* MgPd3Cu2 in P-3m1, trigonal: r²SCAN bulk modulus K 148 GPa
* Zn2Mn3O8 in Pmn21, orthorhombic: r2SCAN+U bulk modulus K 164 GPa